α-Al2O3(0001) with mixed termination after chlorination, 5.1 terminal Cl and 5.1 bridging OH per square nanometre, Si atom (in C4H12NSi; bonded to 2 H and N, and to 3 O of the surface) of the adsorbed product of the step O-H* + SiH2(NEt2)2 → O-SiH2(NEt2)* + HNEt2, areal coverage of 0.73 per square nanometer by r²SCAN ΔSCF on r²SCAN+rVV10 geometries (remark: not checked against measurements; the product may have lower forms) → Si 2p3/2 XPS binding-energy shift referenced to Si bonded to 2 H and 2 N in gaseous H2Si[N(C2H5)2]2 2.48 eV, initial-state part of the Si 2p3/2 shift (relative to Si bonded to 2 H and 2 N in gaseous SiH2(NEt2)2) 3.69 eV, final-state (screening) part of the Si 2p3/2 shift (relative to Si bonded to 2 H and 2 N in gaseous SiH2(NEt2)2) -1.21 eV
Si(100)-(2×1):H,OH with one of each on every dimer and all OH along the same edge of the row, Si atom (bonded to 2 H, and to O of the surface) of intact adsorbed SiH2, areal coverage of 0.85 per square nanometer by r²SCAN ΔSCF on r²SCAN+rVV10 geometries (remark: not checked against measurements; the surface is metastable, as it has a lower form; at best metastable, as a reacted form is lower) → EB(Si 2p3/2) − EB(Si 2p3/2 of Si bonded to 2 H in gas-phase SiH2) -3.90 eV, Si 2p3/2 initial-state shift vs. Si bound to 2 H in SiH2(g) -1.33 eV, screening contribution to the Si 2p3/2 binding energy shift with respect to Si bound to 2 H atoms in gaseous SiH2 -2.57 eV
bare Ge(100) slab with p(2×2) dimer buckling, Si atom (in SiH3; bonded to 3 H, and to Ge of the surface) of the adsorbed product of the step SiH3(NiPr2) → SiH3* + NiPr2*, areal coverage of 0.78 per square nanometer by r²SCAN ΔSCF on r²SCAN+rVV10 geometries (remark: not checked against measurements; the product may have lower forms) → ΔEB(Si 2p3/2) relative to gaseous SiH3(NiPr2) (reference Si bound to 3 H and N) -1.68 eV, ΔEIS(Si 2p3/2) vs. Si bonded to 3 H and N in gaseous SiH3(NiPr2) 0.60 eV, final-state part of the Si 2p3/2 binding-energy shift vs. Si bonded to 3 H and N in gas-phase SiH3(NiPr2) -2.28 eV
fluorinated monoclinic HfO2(-111), with 18.3 F per nm², Si atom (bonded to O and 3 C) of intact adsorbed SiMe3(OMe), coverage 0.76 per nm² by PBEsol ΔSCF on r²SCAN+rVV10 geometries (remark: not checked against measurements; the surface is metastable, as it has a lower form; a bond of the surface opens) → core-level Si 2p3/2 binding-energy shift (relative to Si bonded to O and 3 C in gaseous SiMe3(OMe)) 1.71 eV
clean Ta(110), Si atom (in SiH; bonded to H, and to 4 Ta of the surface) of the adsorbed product of the step SiH3* → SiH2* + H* (earlier: SiH4 dissociates at its bond to H), areal coverage of 0.81 per square nanometer by r²SCAN ΔSCF on r²SCAN+rVV10 geometries (remark: not checked against measurements; the product may have lower forms) → EB(Si 2p3/2) + Φ(adsorbate-free surface) − EB(Si 2p3/2 of Si bonded to 4 H in gas-phase SiH4) -3.47 eV, silicon 2p3/2 chemical shift (initial-state part, relative to silicon bonded to 4 H in SiH4 vapour, after adding the work function of the surface without adsorbates) 0.54 eV, final-state (FS) term of the Si 2p3/2 CLS (ref. Si bound to 4 H in SiH4 gas, adsorbate-free surface WF added) -4.01 eV
unfunctionalized (0001) face of hexagonal La2O3, Si atom (in SiH3; bonded to 3 H, and to 2 La of the surface) of reacted Si2H6 (split into SiH3 (on O) and SiH3 (on La)), areal coverage of 0.83 per square nanometer by PBEsol ΔSCF on r²SCAN+rVV10 geometries (remark: not checked against measurements; other products may be lower; a little less sure, as it converged slowly) → BE(Si 2p3/2) − BE(Si 2p3/2, Si bonded to 3 H and Si in Si2H6 gas) -2.79 eV
clean β-Ga2O3(010) surface, Si atom (bonded to 3 C and N) of intact adsorbed SiMe3(NMe2), areal coverage of 0.73 per square nanometer by r²SCAN ΔSCF on r²SCAN+rVV10 geometries (remark: not checked against measurements; the surface is metastable, as it has a lower form) → Si 2p3/2 core-electron binding energy shift (ΔCEBE) from Si attached to N and 3 C in an isolated Me3SiNMe2 molecule 1.07 eV, initial-state contribution to the Si 2p3/2 core-level shift relative to Si bonded to N and 3 C in gaseous SiMe3(NMe2) 2.04 eV, silicon 2p3/2 shift, final-state (screening) part, relative to Si bonded to N and 3 C in gaseous dimethylaminotrimethylsilane -0.97 eV
clean Ni(111), Si atom (in SiH3; bonded to 3 H, and to 3 Ni of the surface) of the adsorbed product of the step SiH4 → SiH3* + H*, areal coverage of 1.20 per square nanometer by r²SCAN ΔSCF on r²SCAN+rVV10 geometries (remark: not checked against measurements; the product may have lower forms) → EB(Si 2p3/2) + Φ(adsorbate-free surface) − EB(Si 2p3/2 of Si bonded to 4 H in gas-phase SiH4) -2.40 eV, silicon 2p3/2 chemical shift (initial-state part, relative to silicon bonded to 4 H in SiH4 vapour, after adding the work function of the surface without adsorbates) 1.38 eV, final-state (FS) term of the Si 2p3/2 CLS (ref. Si bound to 4 H in SiH4 gas, adsorbate-free surface WF added) -3.78 eV